DFT results

## niobium hafnium tantalum silicide (NbHf2TaSi4) in Pmmm
r2SCAN+rVV10 results
remark: doubtful: it includes the strain energy of another functional's geometry
ΔE_f: -0.37 eV per atom

## iron niobium oxide (FeNb2O6) in P4_2/mnm
r2SCAN+rVV10 results
ΔE_f: -2.61 eV per atom

## Ge3SSe3Te2 in P3m1
HSE06+D3(BJ) results
remark: doubtful: it includes the strain energy of another functional's geometry
ΔE_f: -0.09 eV per atom

## intermetallic NbMoIr6 in P-6m2
LAK results
ΔE_f: -0.53 eV per atom

## AlBa4Bi2InSn2 in Pm
GGA-PBEsol results
ΔE_f: -0.67 eV per atom

## cesium calcium magnesium telluride (Cs2CaMg2Te4) in C2/m
r²SCAN results
ΔE_f: -1.40 eV per atom

## Ni3Ir4 in I4/mmm
MACE-MPA-0 (machine-learned potential) results
ΔE_f: 0.04 eV per atom

## barium tin hafnium oxide (BaSnHf2O6) in Fm-3m
HSE results
ΔE_f: -2.92 eV per atom